Simulation summary

We ran rev-vdW-DF2 on a 2D sheet of InSbO3 [R-3, no. 148] (2 monolayers) (remark: doubtful) and found that its electron effective mass is 1.89 m₀.
We ran r²SCAN on Sr4PSbCl2 [P2/m] (remark: doubtful) and found that its electron effective mass is 0.42 m₀.
When InSiS3 [P-31m, no. 162] is calculated with r²SCAN+D3(BJ), the electron effective mass is 0.23 m₀.
When a 2D sheet of epsilon-indium monoselenide [P-6m2, no. 187] (2 monolayers) is calculated with rev-vdW-DF2, the electron effective mass is 0.15 m₀.
We ran GGA-PBEsol on ordered InP0.8Sb0.2 [I-4, no. 82] and found that its electron effective mass is 0.03 m₀.
When Mg2ZnSn5O8 [Pmm2] is calculated with r²SCAN+rVV10, the electron effective mass is 0.55 m₀.
When GeSb2SeTe3 [Pm, no. 6] is calculated with TPSS (remark: doubtful: the gap is so narrow that the bands may be inverted), the electron effective mass is 0.15 m₀.
When CsHgBrI2 [P21/m, no. 11] is calculated with r²SCAN, the electron effective mass is 0.55 m₀.
When Na2LiNb3Rh3In3 [Imm2, no. 44] is calculated with HSE (remark: doubtful), the electron effective mass is 0.25 m₀.
We ran SCAN on In6TaVO8 [Pmm2, no. 25] and found that its electron effective mass is 0.86 m₀.
We ran GGA-PBEsol on Cd3Zn3Te4Se2 [Cm, no. 8] and found that its electron effective mass is 0.06 m₀.
When a sheet of SnZnSSe [R3m] (3 layers) is calculated with DFT-LDA (remark: doubtful), the electron effective mass is 0.44 m₀.
When ordered GaTe0.25Se0.25S0.5 [Cm, no. 8] is calculated with DFT-LDA (remark: doubtful), the electron effective mass is 0.15 m₀.
When GaAl5SbAs5 [Pmm2, no. 25] is calculated with r²SCAN, the electron effective mass is 0.30 m₀.
We ran HSE on Pb2CdS3 [Immm, no. 71] (remark: doubtful) and found that its electron effective mass is 0.21 m₀.
We ran AM05 on ordered PbSi0.5Ge0.5O3 [Fm-3m, no. 225] and found that its electron effective mass is 0.23 m₀.
We ran MS1 on strontium zinc oxide [Cmcm, no. 63] and found that its electron effective mass is 0.32 m₀.
We ran TASK on HfZr2S3Se3 [Cm, no. 8] (remark: doubtful) and found that its electron effective mass is 0.65 m₀.
We ran HSE12 on TlCdCrCl6 [P312, no. 149] and found that its electron effective mass is 1.38 m₀.
When La2PbO5 [Pbam, no. 55] is calculated with DFT-LDA, the electron effective mass is 0.30 m₀.
We ran r²SCAN+D3(BJ) on CuAlTe2 [Pm] and found that its electron effective mass is 0.50 m₀.
When TiSnPtS4Se2 [Cm, no. 8] is calculated with DFT-LDA (remark: doubtful), the electron effective mass is 1.21 m₀.
We ran DFT-LDA on a sheet of Ga3TeSeS [Cm] (2 layers) and found that its electron effective mass is 0.17 m₀.
We ran r²SCAN on CsMgTlTe2 [C2/m, no. 12] and found that its electron effective mass is 0.62 m₀.
We ran MGGAC on ordered Na0.75Li0.25BeSb [I4mm, no. 107] and found that its electron effective mass is 0.34 m₀.
When Cs2TlSb [P21/m] is calculated with r²SCAN, the electron effective mass is 0.76 m₀.
When Ag2GeTe3 [Cmc21] is calculated with HSE, the electron effective mass is 0.09 m₀.
When Rb3K2CuP2 [R-3m] is calculated with HISS, the electron effective mass is 0.25 m₀.
We ran r²SCAN on Nb2VO6 [C2/m, no. 12] and found that its electron effective mass is 1.20 m₀.
We ran TASK on Cs2Te3 [Immm, no. 71] and found that its electron effective mass is 0.34 m₀.
We ran r²SCAN+rVV10 on In3Bi2SbS6 [Cm, no. 8] and found that its electron effective mass is 0.55 m₀.
We ran r²SCAN on B8As3P5 [Cm] and found that its electron effective mass is 0.30 m₀.